{"compound": "TaZn3", "space_group": "P4/mmm", "system": "Al_Zn center (next to 4 Ta and 8 Zn), on 1 of 24 sublattice sites", "method": "HSE06 hybrid DFT", "substitution energy [eV]": 0.06}
{"compound": "Ge11Si", "space_group": "C2", "system": "Sn_Si center, on 1 of 4 sublattice sites", "method": "BEEF-vdW", "remark": "doubtful: it includes the strain energy of another functional's geometry", "substitution energy [eV]": 0.17}
{"compound": "SnSi2As4", "space_group": "P-42m", "system": "Bi_Sn center, on 1 of 4 sublattice sites", "method": "TM", "remark": "doubtful: it includes the strain energy of another functional's geometry", "substitution energy [eV]": 0.94}
{"compound": "Ba2YMoO6", "space_group": "Fm-3m", "system": "Co substituting for Y, 1 in 4", "method": "DFT (PBEsol)", "remark": "doubtful: the cells may be in different spin or electronic states, so their differences needn't come from the stated change", "substitution energy [eV]": 5.92}
{"compound": "cinnabar-type CdTe", "space_group": "P3_121", "system": "Pb_Cd center, on 1 of 12 sublattice sites", "method": "DFT (PBEsol)", "substitution energy [eV]": 0.29}
{"compound": "MgV4S8", "space_group": "F-43m", "system": "Te_S center (4-fold site), on 1 of 32 sublattice sites", "method": "MACE-MPA-0+D3(BJ) (machine-learned potential)", "substitution energy [eV]": 1.08}
{"compound": "MnAu4Al2", "space_group": "I4/mmm", "system": "Mg substituting for Mn, 1 in 4", "method": "r2SCAN meta-GGA", "remark": "doubtful: it relaxed to a cell whose proportions differ from the given one's by over 8%", "substitution energy [eV]": -0.27}
{"compound": "Zr4RhGe", "space_group": "I422", "system": "Hf_Zr center, on 1 of 16 sublattice sites", "method": "r2SCAN meta-GGA", "substitution energy [eV]": 0.09}
{"compound": "AgAlSe2", "space_group": "P4_2/m", "system": "Si_Al center, on 1 of 8 sublattice sites", "method": "r²SCAN+rVV10", "substitution energy [eV]": 2.85}
{"compound": "LaPd6Si4", "space_group": "P-6m2", "system": "Ge substituting for Si (9-fold site), 1 in 12", "method": "HSE06 hybrid DFT", "substitution energy [eV]": 0.41}
{"compound": "rock-salt InAs", "space_group": "Fm-3m", "system": "Re substituting for In, 1 in 16", "method": "DFT (PBEsol)", "remark": "doubtful", "substitution energy [eV]": 0.99}
{"compound": "Co2NiCuAl4", "space_group": "P4mm", "system": "Fe_Ni center, on 1 of 4 sublattice sites", "method": "PET-OMat-S (machine-learned potential)", "substitution energy [eV]": 0.57}